H interstitial in 2:1:1 (In:Ga:Zn) amorphous In-Ga-Zn oxide, averaged over sites
functional: DD-PBE0 + transition-state theory with r²SCAN prefactors
remark: a learned potential made the glass; not checked against measurements; in r2SCAN it would probably ionise first at some sites
log10 rate constant (s⁻¹) at 100 °C for M–H → M′–H transfer over the lowest barrier, q = -1: 2.3
log10 rate constant (s⁻¹) at 250 °C for M–H → M′–H transfer over the lowest barrier, q = -1: 5.4
log10 rate constant (s⁻¹) at 400 °C for M–H → M′–H transfer over the lowest barrier, q = -1: 7.2

interstitial H in amorphous In-Ga-Zn oxide (In:Ga:Zn = 5:1:6), mean over sites
functional: HISS + transition-state theory with r²SCAN prefactors
remark: a learned potential made the glass; not checked against measurements; only 8 of 28 sites gave a value; in r2SCAN it would probably ionise first at some sites; a larger cell would probably lower r2SCAN's barrier at most sites
log10 of the rate in Hz at 100 °C for the lowest-barrier hop that takes H off a metal and into a hydroxyl, charge -1: -4.5
log10 of the rate in Hz at 250 °C for the lowest-barrier hop that takes H off a metal and into a hydroxyl, charge -1: 0.6
log10 of the rate in Hz at 400 °C for the lowest-barrier hop that takes H off a metal and into a hydroxyl, charge -1: 3.4

H interstitial in amorphous In-Zn-O (In:Zn = 5:1), averaged over sites
functional: HISS + transition-state theory with r²SCAN prefactors
remark: a learned potential made the glass; not checked against measurements
log10 k_hop(100 °C) in s⁻¹, minimum-Ea H⁺ transfer to a neighbouring O, defect charge +1: 4.2
log10 k_hop(250 °C) in s⁻¹, minimum-Ea H⁺ transfer to a neighbouring O, defect charge +1: 6.7
log10 k_hop(400 °C) in s⁻¹, minimum-Ea H⁺ transfer to a neighbouring O, defect charge +1: 8.1

an O vacancy in amorphous In-Ga oxide (In:Ga = 3:1), mean over sites
functional: HSE06 (relaxed in HSE06) + transition-state theory with r²SCAN prefactors
remark: a learned potential made the glass; not checked against measurements
log10(k/s⁻¹) for the lowest-barrier vacancy jump at 100 °C, q = +2: 6.2
log10(k/s⁻¹) for the lowest-barrier vacancy jump at 250 °C, q = +2: 8.1
log10(k/s⁻¹) for the lowest-barrier vacancy jump at 400 °C, q = +2: 9.2

two H sitting in one O vacancy of amorphous In-Ga-Zn oxide having In:Ga:Zn = 3:1:2, averaged over sites
functional: HSE06 (relaxed in HSE06) + transition-state theory with r²SCAN prefactors
remark: a learned potential made the glass; not checked against measurements; in r2SCAN it would probably ionise first at some sites; a larger cell would probably lower r2SCAN's barrier at most sites
common logarithm of the lowest-barrier rate per second for two H on metal sites combining into H₂, q = 0, 100 °C: -1.4
common logarithm of the lowest-barrier rate per second for two H on metal sites combining into H₂, q = 0, 250 °C: 2.7
common logarithm of the lowest-barrier rate per second for two H on metal sites combining into H₂, q = 0, 400 °C: 5.0

an O vacancy holding two H in amorphous Ga-Zn oxide (Ga:Zn = 1:2), mean over sites
functional: HISS + transition-state theory with r²SCAN prefactors
remark: a learned potential made the glass; not checked against measurements
common logarithm of the lowest-barrier rate per second for two H on metal sites combining into H₂, q = 0, 100 °C: -9.6
common logarithm of the lowest-barrier rate per second for two H on metal sites combining into H₂, q = 0, 250 °C: -3.1
common logarithm of the lowest-barrier rate per second for two H on metal sites combining into H₂, q = 0, 400 °C: 0.5

V_O-2H complex in a-GaZnO with Ga:Zn = 2:1, averaged over sites
functional: r²SCAN + transition-state theory
remark: a learned potential made the glass; not checked against measurements
log10 rate constant (s⁻¹) at 100 °C for M–H → M′–H transfer over the lowest barrier, q = 0: 2.1
log10 rate constant (s⁻¹) at 250 °C for M–H → M′–H transfer over the lowest barrier, q = 0: 5.3
log10 rate constant (s⁻¹) at 400 °C for M–H → M′–H transfer over the lowest barrier, q = 0: 7.1

hydrogen-occupied oxygen vacancy (one H) in a-In-Ga-Zn-O, metal atomic ratio In:Ga:Zn = 3:2:1, averaged over sites
functional: DD-PBE0 + transition-state theory with r²SCAN prefactors
remark: a learned potential made the glass; not checked against measurements; in r2SCAN it would probably ionise first at some sites
log10 of the rate in Hz at 100 °C for the lowest-barrier hop that takes H off a metal and into a hydroxyl, charge +1: -3.4
log10 of the rate in Hz at 250 °C for the lowest-barrier hop that takes H off a metal and into a hydroxyl, charge +1: 1.3
log10 of the rate in Hz at 400 °C for the lowest-barrier hop that takes H off a metal and into a hydroxyl, charge +1: 4.0